First-principles data

| crystal | system | method | remark | theoretical intrinsic coercivity from the steepest slope of the polarization-reversal path, forward [MV/cm] | intrinsic E_c from the steepest slope of the path (backward) [MV/cm] |
|---|---|---|---|---|---|
| polar orthorhombic (Pca21) Hf0.5Zr0.5O2 with Sn on 12.5% of the cation sites | stress-free, one quasi-random Hf14Zr14Sn4O64 cell, uniform polarization reversal through the tetragonal structure | PBEsol | the same calculation in r2SCAN+rVV10 missed its lab check; the tetragonal structure is no minimum here, so the path may pass by others; real films switch at far lower fields | 12.5 | 11.9 |
| wurtzite GaN containing 8.33 at.% lutetium relative to total cations | (0001)-oriented film at +2% epitaxial strain, biaxial, one Ga₄₄Lu₄N₄₈ special quasirandom structure, uniform switching through the hexagonal layered (h-BN-type) phase | LDA | the same calculation in r2SCAN+rVV10 missed its lab check; real films switch at far lower fields | 33.7 | 34.0 |
| ZrO₂ (polar orthorhombic Pca2₁) doped with Ca on 3.12% of the cation sublattice and charge-balanced by vacancies on 1.56% of O sites | film orientation (001), biaxial strain -2%, one Zr₃₁CaO₆₃ SQS, switching path: uniform, polar ↔ spacer layer swap | LDA | the same calculation in r2SCAN+rVV10 missed its lab check; real films switch at far lower fields | 11.5 | 8.3 |
| polar orthorhombic Hf₀.₅Zr₀.₅O₂ whose cation sites are 6.25% Gd and 6.25% Ga, with 3.12% of the O sites vacant to compensate | fully relaxed, one Hf₁₄Zr₁₄Gd₂Ga₂O₆₂ SQS, uniform shift-across (SA) switching path through Pbcm, O passing through the cation planes | PBEsol | the same calculation in r2SCAN+rVV10 missed its lab check; includes an atom's hop to another site; real films switch at far lower fields | 20.7 | 15.5 |
| ZrO₂ (polar orthorhombic Pca2₁) doped with Ni on 6.25% of the cation sublattice and charge-balanced by vacancies on 3.12% of O sites | zero external stress, single Zr₃₀Ni₂O₆₂ SQS cell, concerted ferroelectric switching via tetragonal geometry | PBEsol | the same calculation in r2SCAN+rVV10 missed its lab check; real films switch at far lower fields | 7.6 | 7.2 |
| polar orthorhombic (Pca21) Hf0.5Zr0.5O2 with Te on 12.5% of the cation sites | stress-free, one quasi-random Hf14Zr14Te4O64 cell, uniform polarization reversal with the polar and spacer layers swapping roles | PBEsol | the same calculation in r2SCAN+rVV10 missed its lab check; another path to the same state is lower; real films switch at far lower fields | 17.2 | 15.1 |
| ZrO₂ (polar orthorhombic Pca2₁) doped with Y on 6.25% of the cation sublattice and charge-balanced by vacancies on 1.56% of O sites | (001) film with ε_xx = ε_yy = 0% in the film plane, one Zr₃₀Y₂O₆₃ SQS supercell, all polar units switched together via the tetragonal phase | r²SCAN+rVV10 | this method missed its lab check; real films switch at far lower fields | 7.7 | 5.4 |
| polar Pca2₁ phase of Hf₀.₅Zr₀.₅O₂ with 6.25 cat.% Ta and N on 3.12% of anion sites | all stresses relaxed to zero, one SQS model Hf₁₅Zr₁₅Ta₂O₆₂N₂, homogeneous (not domain-wall) switching with polar and spacer layers swapped | PBEsol | the same calculation in r2SCAN+rVV10 missed its lab check; another path to the same state is lower; real films switch at far lower fields | 15.1 | 13.6 |
| polar orthorhombic Hf₀.₅Zr₀.₅O₂ whose cation sites are 12.5% Al and 6.25% Ti, with 3.12% of the O sites vacant to compensate | all stresses relaxed to zero, one SQS model Hf₁₃Zr₁₃Al₄Ti₂O₆₂, homogeneous (not domain-wall) switching with polar and spacer layers swapped | r²SCAN+rVV10 | this method missed its lab check; a more distorted form of the stress-free polar phase is lower; real films switch at far lower fields | 11.9 | 7.2 |
| wurtzite Al₀.₆₇Sc₀.₃₃N containing 16.7 at.% yttrium relative to total cations | cell relaxed to zero stress, single Al₂₄Sc₁₆Y₈N₄₈ SQS, all units switched together via the layered hexagonal phase | LDA | the same calculation in r2SCAN+rVV10 missed its lab check; real films switch at far lower fields | 7.5 | 8.0 |
| wurtzite ZnO containing 8.33 at.% strontium relative to total cations | cell relaxed to zero stress, single Zn₄₄Sr₄O₄₈ SQS, all units switched together via the layered hexagonal phase | r²SCAN+rVV10 | this method missed its lab check; real films switch at far lower fields | 18.3 | 18.2 |
| ZrO₂ (polar orthorhombic Pca2₁) doped with Ba on 3.12% of the cation sublattice and charge-balanced by vacancies on 1.56% of O sites | film orientation (001), biaxial strain 0%, one Zr₃₁BaO₆₃ SQS, switching path: uniform, polar ↔ spacer layer swap | LDA | the same calculation in r2SCAN+rVV10 missed its lab check; real films switch at far lower fields | 9.1 | 7.2 |
| wurtzite AlN co-doped with Zn (8.33% of cation sites) and Si (8.33% of cation sites) | (0001)-oriented film at -2% epitaxial strain, biaxial, one Al₄₀Zn₄Si₄N₄₈ special quasirandom structure, uniform switching through the hexagonal layered (h-BN-type) phase | r2SCAN | the same calculation in r2SCAN+rVV10 missed its lab check; real films switch at far lower fields | 48.8 | 49.0 |
| wurtzite AlN doped with Sc (25% of all cation sites), with the dopants restricted to alternating c-planes | Al₃₆Sc₁₂N₄₈ cell at zero stress, uniform ferroelectric switching through the h-BN-like structure | r²SCAN+rVV10 | this method missed its lab check; real films switch at far lower fields | 20.4 | 20.4 |
| wurtzite AlN co-doped with Ca (16.7% of cation sites) and Ti (16.7% of cation sites) | cell relaxed to zero stress, single Al₃₂Ca₈Ti₈N₄₈ SQS, all units switched together via the layered hexagonal phase | r2SCAN | the same calculation in r2SCAN+rVV10 missed its lab check; real films switch at far lower fields | 24.3 | 21.6 |
| orthorhombic Pca2_1 Hf₀.₅Zr₀.₅O₂:Sc (6.25% of cation sites) with compensating vacancies on 1.56% and additional uncompensated vacancies on 1.56% of the O sites | all stresses relaxed to zero, one SQS model Hf₁₅Zr₁₅Sc₂O₆₂, homogeneous (not domain-wall) switching with polar and spacer layers swapped | PBEsol | the same calculation in r2SCAN+rVV10 missed its lab check; real films switch at far lower fields | 11.1 | 8.5 |
| polar orthorhombic (Pca21) HfO2 with Er on 12.5% of the cation sites and compensating vacancies on 3.12% of the O sites | stress-free, one quasi-random Hf28Er4O62 cell, uniform polarization reversal through the tetragonal structure | r2SCAN | the same calculation in r2SCAN+rVV10 missed its lab check; real films switch at far lower fields | 10.4 | 3.3 |
| wurtzite Zn₀.₆₇Mg₀.₃₃O doped with Y (4.17% of cation sites), charge-compensated by cation vacancies (2.08% of cation sites) | cell relaxed to zero stress, single Zn₂₉Mg₁₆Y₂O₄₈ SQS, all units switched together via the layered hexagonal phase | LDA | the same calculation in r2SCAN+rVV10 missed its lab check; real films switch at far lower fields | 8.8 | 7.6 |
| polar orthorhombic (Pca21) Hf0.5Zr0.5O2 with Sn on 6.25% of the cation sites and uncompensated vacancies on 3.12% of the O sites | stress-free, one quasi-random Hf15Zr15Sn2O62 cell, uniform polarization reversal with the polar and spacer layers swapping roles | r2SCAN | the same calculation in r2SCAN+rVV10 missed its lab check; real films switch at far lower fields | 11.6 | 6.0 |
| polar orthorhombic (Pca21) HfO2 | (111) film at +2% biaxial strain, uniform polarization reversal with oxygen crossing the cation planes, through Pbcm | LDA | the same calculation in r2SCAN+rVV10 missed its lab check; real films switch at far lower fields | 19.1 | 19.1 |
| Gd,Ta-codoped polar orthorhombic Hf₀.₅Zr₀.₅O₂ (Pca2₁) with 6.25% Gd and 6.25% Ta on the cation sites | zero external stress, single Hf₁₄Zr₁₄Gd₂Ta₂O₆₄ SQS cell, concerted ferroelectric switching via tetragonal geometry | r²SCAN+rVV10 | this method missed its lab check; probably an upper bound; real films switch at far lower fields | 13.0 | 11.7 |
| Al,Ta-codoped polar orthorhombic Hf₀.₅Zr₀.₅O₂ (Pca2₁) with 6.25% Al and 6.25% Ta on the cation sites | all stresses relaxed to zero, one SQS model Hf₁₄Zr₁₄Al₂Ta₂O₆₄, homogeneous (not domain-wall) switching with polar and spacer layers swapped | r²SCAN+rVV10 | this method missed its lab check; another path to the same state is lower; real films switch at far lower fields | 11.0 | 9.1 |
| wurtzite Al0.75Sc0.25N with B on 8.33% of the cation sites | (0001) film at +2% biaxial strain, one quasi-random Al32Sc12B4N48 cell, uniform polarization reversal through the layered hexagonal structure | PBEsol | the same calculation in r2SCAN+rVV10 missed its lab check; real films switch at far lower fields | 12.7 | 14.7 |
| Lu,Ta-codoped polar orthorhombic ZrO₂ (Pca2₁) with 6.25% Lu and 6.25% Ta on the cation sites | fully relaxed, one Zr₂₈Lu₂Ta₂O₆₄ SQS, uniform shift-across (SA) switching path through Pbcm, O passing through the cation planes | r²SCAN+rVV10 | this method missed its lab check; real films switch at far lower fields | 14.1 | 14.1 |
| Nb-doped polar orthorhombic (Pca2_1) Hf₀.₅Zr₀.₅O₂ with Nb on 12.5% of the cation sites and compensating vacancies on 3.12% of the cation sites | zero external stress, single Zr₁₄Hf₁₃Nb₄O₆₄ SQS cell, concerted ferroelectric switching via tetragonal geometry | r2SCAN | the same calculation in r2SCAN+rVV10 missed its lab check; the tetragonal structure is no minimum here, so the path may pass by others; real films switch at far lower fields | 9.6 | 7.5 |
| Si-substituted Pca2₁ HfO₂, 6.25% of cation sites | (001) film with ε_xx = ε_yy = -2% in the film plane, one Hf₃₀Si₂O₆₄ SQS supercell, all polar units switched together via the tetragonal phase | r2SCAN | the same calculation in r2SCAN+rVV10 missed its lab check; the tetragonal structure is distorted; real films switch at far lower fields | 17.3 | 13.8 |
| wurtzite AlN with La on 16.7% of the cation sites | (0001) film at -1% biaxial strain, one quasi-random Al40La8N48 cell, uniform polarization reversal through the layered hexagonal structure | LDA | the same calculation in r2SCAN+rVV10 missed its lab check; real films switch at far lower fields | 45.4 | 45.5 |
| wurtzite AlN containing 33.3 at.% yttrium relative to total cations | cell relaxed to zero stress, single Al₃₂Y₁₆N₄₈ SQS, all units switched together via the layered hexagonal phase | PBEsol | the same calculation in r2SCAN+rVV10 missed its lab check; real films switch at far lower fields | 19.3 | 20.6 |
| Gd,Nb-codoped polar orthorhombic HfO₂ (Pca2₁) with 12.5% Gd and 12.5% Nb on the cation sites | zero external stress, single Hf₂₄Gd₄Nb₄O₆₄ SQS cell, concerted ferroelectric switching via tetragonal geometry | r²SCAN+rVV10 | this method missed its lab check; real films switch at far lower fields | 9.6 | 12.1 |
| polar orthorhombic (Pca21) HfO2 with V on 3.12% of the cation sites and N on 1.56% of the anion sites | stress-free, one quasi-random Hf31VO63N cell, uniform polarization reversal through the tetragonal structure | PBEsol | the same calculation in r2SCAN+rVV10 missed its lab check; the tetragonal structure is distorted; real films switch at far lower fields | 19.6 | 20.4 |
| wurtzite AlN containing 16.7 at.% gadolinium relative to total cations | cell relaxed to zero stress, single Al₄₀Gd₈N₄₈ SQS, all units switched together via the layered hexagonal phase | r²SCAN+rVV10 | this method missed its lab check; real films switch at far lower fields | 33.6 | 32.4 |
| Hf₀.₇₅Zr₀.₂₅O₂, polar orthorhombic Pca21 structure, O sublattice 4.69% vacant with no charge compensation | fully relaxed, one Hf₂₄Zr₈O₆₁ SQS, uniform shift-across (SA) switching path through Pbcm, O passing through the cation planes | PBEsol | the same calculation in r2SCAN+rVV10 missed its lab check; real films switch at far lower fields | 15.3 | 14.1 |